First-principles data

Q: What does rev-vdW-DF2 give for the band of the torsion of OH bonded to Si (mixed with the bend of OH bonded to Al; one mode per cell) at the reacting site before the step Al-O-H* + Hf(NMe2)4 → Al-O-Hf(NMe2)3* + HNMe2 (earlier: AlMe3 monomer binds at O-H and loses Me as CH4, then H2O replaces the grafted group's Me with OH, releasing CH4 (twice)) on SiO2(101) (α-cristobalite, 4.9 single silanols/nm²) (1.6 nm² cell) (remark: not checked against measurements)?
A: The absolute IR intensity A per cell (E-field perpendicular to the surface) is 2.0 km/mol.

Task: estimate the r²SCAN+rVV10 result for the band of the skeletal bend at C bonded to Mo and O (mixed with the skeletal bend at Mo bonded to five C and O; skeletal bend at O bonded to C and Hf; the 4th highest in wavenumber of 4 such; one mode per cell) at the reacting site after the step Mo(CO)6 → Mo(CO)5* + CO on hydroxylated m-HfO2(-111) surface (OH coverage: 2.3 nm⁻² terminal, 2.3 nm⁻² bridging) (1.3 nm² cell) (remark: such values missed their lab check in r2SCAN+rVV10; the product may have lower forms).
Answer: harmonic frequency ω 334 cm^-1 and harmonic wavenumber after deuteration (H → D) 334 cm^-1